## ScIn2AlN4 [Cmmm]
revTPSS results
average electron effective mass: 0.15 m_0

## PbSb2O6-type calcium metaantimonate [P-31m], biaxially strained by -3% in the (0001) plane
rev-vdW-DF2 results
average electron effective mass: 0.41 m_0

## RaIn2Br6 [R3]
rVV10 results
average electron effective mass: 0.93 m_0

## ZnHfN2 [I-42d]
PBEsol results
average electron effective mass: 0.60 m_0

## SrAg2S2 [P-3m1]
TASK results
average electron effective mass: 0.25 m_0

## ordered Al0.75Ga0.25As0.5Sb0.5 [C2]
PBEsol results
average electron effective mass: 0.16 m_0

## ordered CuAlSTe0.5Se0.5 [P1]
PBEsol results
average electron effective mass: 0.18 m_0

## SbAsS2F2 [Pmn21]
rVV10 results
average electron effective mass: 0.46 m_0